First-principles data

* hexagonal GaN (P63mc) in which Pb substitutes for 1.39% of the Ga (dopant concentration 6.1×10²⁰ cm⁻³), periodic charge-neutral doping, pristine r2SCAN lattice constants, SOC not included: TASK on r²SCAN geometries (remark: not checked against measurements) theoretical mean energy of the minority-spin Pb s level in the gap (above the valence band edge) 2.91 eV, theoretical bottom of the minority-spin Pb s level in the gap (above the valence band edge) 2.75 eV, theoretical top of the minority-spin Pb s level in the gap (above the valence band edge) 2.97 eV, filling of the minority-spin Pb s level in the gap 0.0 %, share on Pb of the minority-spin Pb s level in the gap 31 %